DFT results

Crystal & Case & Theory & Remark & log k (base 10, k in s⁻¹) for the surface reaction from the adsorbed state at 250 °C \\
\hline
non-crystalline SiO$_{2}$ with 4.1 surface OH groups per square nanometer & reaction O-[C4H12NSi]* + Hf(OtBu)4 → O-Hf(OtBu)3* + [C4H12NSi]OtBu (Hf(OtBu)4 = tetrakis(tert-butoxo)hafnium) at a full inhibitor layer of bis(dimethylamino)dimethylsilane (bound by SiMe2(NMe2)2 + H* → SiC4H12N* + C2H7N; 2.1 per nm²), A = 1.45 nm², P = 10 Pa & transition-state theory on optB88-vdW//r2SCAN+rVV10 & not checked against measurements; crowded by its periodic images; one patch of a glass that a learned potential made; the slab has a lower form; with estimated vibrations & -18.9 \\